{"formula": "Hf₂MgO₅", "sg": "Cmcm, no. 63", "xc": "SevenNet-0+D3(BJ) (machine-learned potential)", "incompressibility [GPa]": 145}
{"formula": "B₅AsSb₄", "sg": "R3m, no. 160", "xc": "PET-OMAD-S (machine-learned potential)", "incompressibility [GPa]": 103}
{"formula": "TaGaBa₂O₆", "sg": "P4/mmm, no. 123", "xc": "MACE-MPA-0 (machine-learned potential)", "incompressibility [GPa]": 141}
{"formula": "NbTa₅C₆", "sg": "Cmmm, no. 65", "xc": "MACE-MPA-0 (machine-learned potential)", "incompressibility [GPa]": 377}
{"formula": "Heusler InAg₂Li", "xc": "PET-OMat-S (machine-learned potential)", "incompressibility [GPa]": 58}
{"formula": "CaF2-type PtAl₂", "xc": "DFT-PBEsol", "incompressibility [GPa]": 138}
{"formula": "ErCu₂Y", "sg": "Fm3̄m, no. 225", "xc": "DFT-r2SCAN", "incompressibility [GPa]": 74}
{"formula": "Al₂NP", "sg": "P4̄m2, no. 115", "case": "same cell size and shape as Ga₂NP", "xc": "PET-MAD-S 1.6 (machine-learned potential)", "incompressibility [GPa]": 113}